Task: estimate the ωB97M-V//r2SCAN+rVV10 result for the reaction Zr* + F* + CH3OH(g) → Zr(OCH3)* + HF(g) at a top Zr atom (originally bonded to 6 F; already out on the surface, 6.4 Å from its lattice site) on fluorine-terminated m-ZrO₂(1̄11) with a F surface density of 18.0 nm⁻² (in a rebuilt form of the surface, 1.33 nm² cell) (remark: not checked against measurements; includes a rearrangement of the surface; the surface has many rebuilt forms, and lower ones may exist; the surface is metastable, as it has a lower form).
Answer: reaction energy of ligand uptake 0.02 eV

Q: What does HSE06-D3(BJ)//r2SCAN+rVV10 give for the reaction Sc(tfac)2* + F* + Htfac(g) → Sc(tfac)3* + HF(g) (tfac = trifluoroacetylacetonate) at a top Sc atom (originally bonded to 5 F) on five-coordinate site of ScF₃(100) (1.62 nm² cell) (remark: not checked against measurements; a state may be metastable; crowded by its periodic images; includes a rearrangement of the surface)?
A: The reaction energy of ligand uptake is 1.51 eV.